Calculated properties

According to GGA-PBE, a PdNiGe₂(100) slab in Pmn2₁ (5.4-Å-thick slab) has a surface energy γ of 1.11 J m-2.
According to PET-OMAD-S (machine-learned potential), an In₂PSb(112̄0) slab in P3m1 (4.4-Å-thick slab) has a surface energy γ of 0.39 J m-2.
At the GGA-PBEsol level, a delta′-dititanium nitride(001) slab (4.4-Å-thick slab) shows a surface energy γ of 1.96 J m-2.
According to r2SCAN meta-GGA, the (001) surface of orthorhombic TiNiSi in Pnma (13.9 Å film) has a surface energy γ of 2.84 J m-2.